{"formula": "ordered Ge0.5Si0.5O2", "sg": "P-42_1m", "case": "uniaxial strain ∥ [001]: +1%", "xc": "PBEsol", "static dielectric constant": 12}
{"formula": "Y2GeSiO7", "sg": "Cm", "case": "(010)-plane biaxial strain: -0.75%", "xc": "MACE-MPA-0 (machine-learned potential)", "energy relative to the unstrained cell [meV/atom]": 0.946, "mean in-plane stress, positive in tension [GPa]": -1.447}
{"formula": "CdSnS2 (cadmium tin sulfide)", "sg": "P4mm", "xc": "rev-vdW-DF2", "density [g/cm³]": 5.017, "mean distance to the nearest neighbour [Å]": 2.644, "lattice constant a [Å]": 5.033, "lattice constant c [Å]": 3.857, "mean distance from the S site to its 4 nearest neighbours [Å]": 2.703}
{"formula": "C (carbon)", "case": "2D form, under an in-plane biaxial strain of -1.2%", "xc": "PBEsol", "lowest optical phonon at the zone centre (negative if imaginary) [cm⁻¹]": 870.5}